DFT results

With r2SCAN+rVV10, we obtain for K2Zn2MnTe4 [C2/m, monoclinic] an average QTAIM charge of K of 0.80 e, an average QTAIM charge of Zn of 0.58 e, an average QTAIM charge of Mn of 1.04 e and an average QTAIM charge of Te of -0.95 e. With r²SCAN, we obtain for Mg4In5Sn [P4/mmm, tetragonal] an average QTAIM charge of Mg of 1.40 e, an average QTAIM charge of In of -1.11 e and an average QTAIM charge of Sn of -0.06 e. Calculations on Sn3IrS8 [R-3m, rhombohedral] with r2SCAN+rVV10 yield an average QTAIM charge of Sn of 1.63 e, an average QTAIM charge of Ir of 0.69 e and an average QTAIM charge of S of -0.70 e. With r²SCAN, we obtain for Nb4Fe3Si5 [Amm2, orthorhombic] an average QTAIM charge of Nb of 0.89 e, an average QTAIM charge of Fe of -0.35 e and an average QTAIM charge of Si of -0.50 e. Calculations on Rb2SrUTe4 [P2/m, monoclinic] with r2SCAN+rVV10 yield an average QTAIM charge of Rb of 0.78 e, an average QTAIM charge of Sr of 1.47 e, an average QTAIM charge of U of 1.83 e and an average QTAIM charge of Te of -1.22 e. Calculations on KPaVO4 [Imma, orthorhombic] with r2SCAN+U yield an average QTAIM charge of K of 0.83 e, an average QTAIM charge of Pa of 2.84 e, an average QTAIM charge of V of 1.54 e and an average QTAIM charge of O of -1.30 e. Calculations on KBa2CeF8 [I-4m2] with r2SCAN+U yield an average QTAIM charge of K of 0.89 e, an average QTAIM charge of Ba of 1.72 e, an average QTAIM charge of Ce of 2.36 e and an average QTAIM charge of F of -0.84 e. Calculations on Sc2TiIn [Cmcm] with r²SCAN yield an average QTAIM charge of Sc of 1.21 e, an average QTAIM charge of Ti of -0.26 e and an average QTAIM charge of In of -2.17 e. With r²SCAN, we obtain for RuGa6 [Cmcm] an average QTAIM charge of Ru of -0.80 e and an average QTAIM charge of Ga of 0.13 e. With r²SCAN, we obtain for MnAgAu6 [Amm2, orthorhombic] an average QTAIM charge of Mn of 1.05 e, an average QTAIM charge of Ag of 0.17 e and an average QTAIM charge of Au of -0.20 e. Calculations on Ba5Bi5O13 [C2, monoclinic] with r²SCAN yield an average QTAIM charge of Ba of 1.58 e, an average QTAIM charge of Bi of 1.84 e and an average QTAIM charge of O of -1.31 e. Calculations on Ba3Bi2ScO9 [P-3m1, trigonal] with r²SCAN yield an average QTAIM charge of Ba of 1.60 e, an average QTAIM charge of Bi of 2.40 e, an average QTAIM charge of Sc of 2.10 e and an average QTAIM charge of O of -1.30 e.